Calculated properties

manganese nickel germanide (MnNi6Ge) (P4/mmm) was studied in r2SCAN+rVV10, where its largest local moment equals 3.52 μB, its net magnetization equals 0.85 T, its absolute spin polarisation at the Fermi level equals 31 % and its FM stabilisation energy against the most favourable competing order equals 35.1 meV per magnetic atom. calcium lead europium selenide (CaPbEu2Se4) (Pmmm) was studied in DFT-r2SCAN, where its largest local moment equals 6.84 μB, its net magnetization equals 0.00 T, its absolute spin polarisation at the Fermi level equals 0.0 % and its FM stabilisation energy against the most favourable competing order equals -2 meV per magnetic atom.